DFT results

| formula | space group | case | functional | remark | result |
|---|---|---|---|---|---|
| W | Im-3m | interstitial H at the 1/2⟨111⟩ screw dislocation, Burgers vector 1/2⟨111⟩, line along ⟨111⟩, one defect per 8.2 Å of line | GGA-PBEsol | - | distance between H and its closest neighboring atom in the bulk 1.83 angstrom; Löwdin partial charge of H in bulk material -0.12 e |
| the gas-phase dissociative ionization e⁻ + SeCl(SH) → SeCl + SH⁺ + 2 e⁻ | - | - | r²SCAN-D4//ωB97X-D3(BJ) | not checked against measurements | Eth (thermochemical, 0 K) 12.78 eV |
| N–Ca pair (neutral atoms, isolated) | - | lowest state identified, atoms colliding head-on, vs. initial relative kinetic energy | scalar-relativistic r²SCAN | not checked against measurements | distance of closest approach r0 at E = 1 eV 1.432 angstrom; distance of closest approach r0 at E = 3 eV 1.333 angstrom; distance of closest approach r0 at E = 10 eV 1.145 angstrom; distance of closest approach r0 at E = 30 eV 0.947 angstrom; distance of closest approach r0 at E = 100 eV 0.736 angstrom; distance of closest approach r0 at E = 1000 eV 0.3381 angstrom |
| cyclo[C(CCH)CHCH(O)CHCHCH] surface species on molybdenum (111) | - | - | rev-vdW-DF2 | - | shortest C-Mo distance (adsorbate C, surface Mo) 2.18 angstrom; shortest O-Mo distance (adsorbate O, surface Mo) 1.94 angstrom; maximum C-C bond length within the adsorbate 1.52 angstrom; d(C–O) in the adsorbate 1.42 angstrom |